Calculated properties

compound & case & theory & remark & result \\
\hline
otherwise H-terminated 4H-SiC(000$\bar{1}$) with bilayer steps & reaction SiH4(g) → SiH3* + H* (dissociative adsorption) at two neighbouring atoms of a step's edge (bare Si and bare Si), in-plane supercell area 2.62 nm² & HSE06-D3(BJ)//r2SCAN+rVV10 & r2SCAN+rVV10 missed its lab check on barriers; a barrierless path may exist; a spin crossing wasn't calculated; its electronic state is in doubt & activation energy of the reverse reaction 2.92 eV \\
Cl-covered Ru(0001) (6.0 Cl atoms per nm² on the terrace) & etch step *RuCl2 + *Cl → RuCl3(g) (the Ru is an adatom, and takes Cl from the terrace), 1.01 nm² slab cell & RPBE//r2SCAN+rVV10 & not checked against measurements; the product is barely a minimum & reverse barrier from the adsorbed products 0.03 eV \\
alpha-AlF$_{3}$ (01$\bar{1}$2) slab with one surplus AlF$_{3}$ formula unit on the surface & ligand transfer F* + SiCl4 → Cl* + SiFCl3, which hands Cl to the added Al atom (originally bonded to 5 F; already with 2 Cl in place of as many F), 1.92 nm² slab cell & rev-vdW-DF2//r2SCAN+rVV10 & r2SCAN+rVV10 missed its lab check on barriers; a higher saddle may lie on the way; other bonds change too; the barrier may be largely the molecule's release from another site & reverse barrier from the adsorbed products 0.77 eV \\
clean 2×1-reconstructed Si(001) surface containing rebonded SB steps & reaction SiH4(g) → SiH3* + H* (dissociative adsorption) at two neighbouring rebonded atoms at a step's foot (bare Si and bare Si), in-plane supercell area 4.73 nm² & r2SCAN+rVV10 & this method missed its lab check on barriers; a structure isn't fully relaxed; the steps were kept buckled, though a level form with spins is lower in some methods & activation energy of the reverse reaction 2.15 eV \\
amorphous InGaZnO$_{4}$ with 6.9 OH/nm² & reaction O-H* + O-Zr(NEtMe)3* → (O)2Zr(NEtMe)2* + HNEtMe (later ligand exchange; following O-H* + Zr(NEtMe)4 → O-Zr(NEtMe)3* + HNEtMe; the grafted Zr is bonded to one O and one OH of the surface), in-plane supercell area 1.16 nm² & HSE06-D3(BJ)//r2SCAN+rVV10 & r2SCAN+rVV10 missed its lab check on barriers; a higher saddle may lie on the way; may be largely strain; one patch of a glass that a learned potential made; other bonds change too; the saddle covers only a later part of the step; the saddle may be that of another motion & reverse barrier from the adsorbed products 0.99 eV; overall barrier height, largest energy difference between any state and a later, higher one, counting desorption 1.01 eV \\
amorphous Si$_{3}$N$_{4}$ substrate covered with NH$_{2}$ at 4.3 per nm² and NH at 4.3 per nm² & etch step (*N)3Si(NH2) + HF(g) + H2O(g) → (*N)3SiF + H2O(g) + NH3(g) (HF replacing NH2, with H2O as the proton's relay), initial d(Si-N) = 1.73, 1.73, 1.79, 1.79 Å at the reacting Si, 1.73 Å bond broken, cell area 1.16 nm² & r2SCAN+rVV10 & this method missed its lab check on barriers; a higher saddle may lie on the way; its edge-sharing tetrahedra may be unusually reactive; one patch of a glass that a learned potential made; one site of one small amorphous model; the saddle covers only a later part of the step; the saddle covers only part of the step; the surface is metastable, as it has a lower form & reverse barrier from the adsorbed products 1.51 eV \\
interface between SiO$_{2}$ and Si(001) in model 2 & Si dangling bond (backed by three Si, a model of the Pb1 centre) near the interface, 1.1 Å into the Si from interface 2, total charge 0, reaction: Si-H → H in one of that atom's back bonds & RPBE & one path at one site in one model; the bonds that change differ from those named; an end point may not be fully relaxed; more than one step, with one saddle converged; the path dips below its end; the same calculation in HSE06 missed its lab check & reverse reaction barrier 0.39 eV \\
missing O atom near the interface of amorphous Al$_{2}$O$_{3}$ with amorphous InGa$_{3}$Zn$_{2}$O$_{8}$ & 0.8 Å into the amorphous InGa3Zn2O8 from interface 2, total charge +2, reaction: H in the O vacancy + H on a nearby anion → the vacancy + H2 & HISS & one path at one site in one model; not checked against measurements & reverse reaction barrier 1.29 eV \\
missing O atom near the interface of amorphous HfO$_{2}$ with amorphous InGa$_{3}$Zn$_{2}$O$_{8}$ & 0.2 Å into the amorphous HfO2 from interface 1, total charge 0, reaction: the O vacancy + H2 → 2 H on its cations & RPBE & one path at one site in one model; the products have a lower arrangement; not checked against measurements & reverse reaction barrier 0.62 eV \\
an O vacancy near the interface of amorphous Al2O3 on amorphous In3GaZn2O8 & 2.2 Å into the amorphous Al2O3 from interface 1, total charge 0, reaction: the O vacancy + H2 → 2 H on its cations & HSE06 & one path at one site in one model; may include a change elsewhere in the stack; not checked against measurements & reverse reaction barrier 0.30 eV \\
hydroxylated anatase TiO$_{2}$(001) with 4.7 terminal OH/nm² & etch step *Ti + *OH + HF(g) + HF(g) → *Ti-F + HF(g) + H2O(g) (HF turning OH into H2O, with a second HF as the proton's relay), 1.28 nm² slab cell & HSE06-D3(BJ)//r2SCAN+rVV10 & not checked against measurements; other bonds change too & reverse barrier from the adsorbed products 0.32 eV; maximum energy climb along the path through desorption, from any state to a later one 0.84 eV \\
hydroxylated α-Al$_{2}$O$_{3}$(0001) with 15.3 bridging OH/nm² & reaction O-H* + O-SiH2(NHtBu)* → (O)2SiH2* + tBuNH2 (later ligand exchange; following O-H* + SiH2(NHtBu)2 → O-SiH2(NHtBu)* + tBuNH2; the grafted Si is bonded to one O of the surface), in-plane supercell area 1.37 nm² & r2SCAN+rVV10 & this method missed its lab check on barriers; a higher saddle may lie on the way; the by-product is still bonded & reverse barrier from the adsorbed products 0.31 eV \\
clean germanium (001) 2×1 surface under an equibiaxial in-plane strain of +1.5% & reaction BH3(g) → BH2* + H* (dissociative adsorption) at the two atoms of one dimer (bare Ge and bare Ge), in-plane supercell area 2.64 nm² & HSE06-D3(BJ)//r2SCAN+rVV10 & r2SCAN+rVV10 missed its lab check on barriers; other bonds change too & activation energy of the reverse reaction 0.19 eV \\
an O vacancy near the interface of amorphous HfO2 on amorphous InGaZnO4 & 0.7 Å into the amorphous HfO2 from interface 2, total charge 0, reaction: the O vacancy + H2 → 2 H on its cations & RPBE & one path at one site in one model; a lower spin state wasn't relaxed; not checked against measurements & reverse reaction barrier 0.72 eV \\
clean Ge$_{0.875}$Sn$_{0.125}$(001)-(2×1) strained to Ge (−1.9%) & reaction BH3(g) → BH2* + H* (dissociative adsorption) at the two atoms of one dimer (bare Ge and bare Ge), in-plane supercell area 2.56 nm² & r2SCAN+rVV10 & this method missed its lab check on barriers; one random arrangement of the alloy; other bonds change too & activation energy of the reverse reaction 0.11 eV \\
C dangling bond on a top-layer C_Si antisite back-bonded to three C atoms near the polar-face SiO$_{2}$/4H-SiC interface (model 4) & 0.9 Å into the 4H-SiC from interface 1, the Si face, (0001), of 4H-SiC against SiO2, total charge 0, reaction: C-H → bare C + H in a nearby bond & r2SCAN & one path at one site in one model; the products have a lower arrangement; the same calculation in HSE06 missed its lab check & reverse reaction barrier 1.04 eV; energy of the final state relative to the initial state 3.53 eV \\
As dangling bond (backed by two Ga and one As) near the interface of Al2O3 on As-terminated GaAs(001) & 1.6 Å into the GaAs from interface 2, the lower As-terminated (001) face of GaAs against Al2O3, total charge 0, reaction: As• + H2 → As-H + H & r2SCAN & one path at one site in one model; the bonds that change differ from those named; the released atom ends up bonded, not free; not checked against measurements & reverse reaction barrier 0.24 eV \\
Si0.5Ge0.5(100)-(2×1), with one Cl on each dimer atom & etch step (*Si)GeCl3 + HCl(g) → *SiH + GeCl4(g) (HCl breaking the last Ge-Si back bond; once the site has reacted with 2 Cl2), at a site where one Ge atom starts bonded to Cl at 2.17, Cl at 2.17, Cl at 2.17, Si at 2.52 Å, 1.22 nm² cell & r2SCAN+rVV10 & this method missed its lab check on barriers; a barrierless path may exist; a higher saddle may lie on the way; includes the strain of a crowded layer; one random arrangement of the alloy; the saddle covers only a later part of the step; the saddle covers only part of the step & reverse barrier from the adsorbed products 2.58 eV \\
(0001) surface of AlN with 3/4 of the first-layer aluminum atoms bonded to NH$_{2}$ and 1/4 to NH$_{3}$ & etch step *Al + *NH2 + HF(g) + HF(g) → *Al-F + HF(g) + NH3(g) (HF turning NH2 into NH3, with a second HF as the proton's relay), A$_{cell}$ = 1.00 nm² & r2SCAN+rVV10 & not checked against measurements; a higher saddle may lie on the way; the polar slab has an unscreened field; the saddle covers only a later part of the step; the saddle covers only part of the step & reverse barrier from the adsorbed products 0.72 eV \\
a Si dangling bond (backed by two Si and one O) near the interface of HfO2/SiO2 on Si(001) & 0.6 Å into the Si from interface 1, the upper (001) face of Si against SiO2, total charge +1, reaction: Si-H + H in a bond of the channel → bare Si + H2 & HISS & one path at one site in one model; the same calculation in HSE06 missed its lab check & reverse reaction barrier 0.78 eV \\
missing O atom near the interface of amorphous HfO$_{2}$ with amorphous SiO$_{2}$ & 0.3 Å into the amorphous HfO2 from interface 1, total charge 0, reaction: the O vacancy + H2 → 2 H on its cations & RPBE & one path at one site in one model; the H2 is bound to the site; not checked against measurements & reverse reaction barrier 1.23 eV \\
H-precovered GaN(0001) & reaction GaCH3(g) + H* → GaH(CH3)* (insertion in a surface bond) at a surface Ga atom, H coverage of 3/4 monolayer, surface supercell of 1.05 nm² & rev-vdW-DF2//r2SCAN+rVV10 & not checked against measurements; other bonds change too & activation energy of the reverse reaction 1.19 eV \\
fluorinated (110) surface of rutile SnO$_{2}$ carrying 4.7 F/nm² in terminal positions and 4.7 F/nm² in bridging positions & etch step *SnF + HCl(g) → *SnF-Cl + H (on 1 F) (HCl splitting its H-Cl bond), 1.29 nm² slab cell & HSE06-D3(BJ)//r2SCAN+rVV10 & not checked against measurements; other bonds change too; sensitive to the slab's thickness; the product isn't quite the equation's & activation energy of the reverse reaction 0.65 eV \\
a Si dangling bond (backed by two Ge and one O) near the interface of HfO2/SiO2 on Si0.75Ge0.25(001) strained to Si & 0.4 Å into the Si0.75Ge0.25 from interface 4, the lower (001) face of Si0.75Ge0.25 against SiO2, total charge 0, reaction: among the atoms of Si-Cl + H2O, a step that breaks Si-Cl and forms Si-O, Hf-Cl and Cl-H & HSE06 & one path at one site in one model; a more direct path may be much lower; not checked against measurements & reverse reaction barrier 1.42 eV \\
hydroxylated monoclinic HfO$_{2}$ ($\bar{1}$11) surface with 2.3 terminal OH/nm² and 2.3 bridging OH/nm² & etch step *Hf + *OH + HCl(g) → *Hf-Cl + H2O(g) (HCl turning OH into H2O), 1.31 nm² slab cell & HSE06-D3(BJ)//r2SCAN+rVV10 & not checked against measurements; a barrierless path may exist; a lower path may exist; other bonds change too & reverse barrier from the adsorbed products 0.90 eV \\
a Si dangling bond (backed by two Si and one O) near the interface of SiO2 on Si0.75Ge0.25(001) strained to Si & 0.7 Å into the Si0.75Ge0.25 from interface 2, total charge 0, reaction: Si-H + H′2 → Si-H′ + HH′ & r2SCAN+rVV10 & one path at one site in one model; the products have a lower arrangement; the same calculation in HSE06 missed its lab check & reverse reaction barrier 1.33 eV; energy of the final state relative to the initial state 0.14 eV \\
Ge dangling bond back-bonded to two Ge and one O near the GeO$_{2}$/Ge(001) interface & 0.9 Å into the Ge from interface 1, total charge 0, reaction: Ge-H + H2O → Ge-OH + H2 & HSE06 & one path at one site in one model; an end point may not be fully relaxed; more than one step, with one saddle converged; the products have a lower arrangement; not checked against measurements & reverse reaction barrier 0.58 eV \\
V_O near an interface of Hf$_{0.5}$Zr$_{0.5}$O$_{2}$/SiO$_{2}$/Si(001) & 4.6 Å into the amorphous Hf0.5Zr0.5O2 from interface 2, the first interface of SiO2 with Hf0.5Zr0.5O2, total charge +1, reaction: H in the O vacancy → the vacancy + H on a nearby anion & r2SCAN & one path at one site in one model; an end point may not be fully relaxed; the end differs between HSE06 and r2SCAN; not checked against measurements & reverse reaction barrier 0.31 eV \\
O vacancy near the interface of amorphous SiO$_{2}$ on single-layer MoS$_{2}$ & 2.5 Å into the amorphous SiO2 from interface 1, total charge +1, reaction: Si-H-Si → Si-Si + H on a nearby anion & HISS & one path at one site in one model; the products have a lower arrangement; not checked against measurements & reverse reaction barrier 2.37 eV; energy of the final state relative to the initial state 0.67 eV \\
α-cristobalite SiO2(101) with 4.9 Si-H per nm² & etch step (*O)3SiH + HF(g) + NH3(g) → (*O)3SiF + H2(g) + NH3(g) (HF replacing H, with NH3 as the proton's relay), 1.63 nm² cell & RPBE//r2SCAN+rVV10 & r2SCAN+rVV10 missed its lab check on barriers; a higher saddle may lie on the way; the saddle covers only a later part of the step; the saddle covers only part of the step & reverse barrier from the adsorbed products 1.71 eV \\
F-covered Mo(110) (8.0 F atoms per nm² on the terrace) & etch step *MoF4 + *F → MoF5(g) (the Mo is an adatom, and takes F from the terrace), 1.12 nm² slab cell & r2SCAN+rVV10 & not checked against measurements; a higher saddle may lie on the way; the product is barely a minimum & reverse barrier from the adsorbed products 0.01 eV \\
F-covered Pt(111) (0.9 F atoms per nm² on the terrace) & etch step *PtF + *F → PtF2(g) (the Pt is an adatom, and takes F from the terrace), 1.07 nm² slab cell & rev-vdW-DF2//r2SCAN+rVV10 & not checked against measurements; its electronic state is in doubt; the product is barely a minimum & reverse barrier from the adsorbed products 0.03 eV \\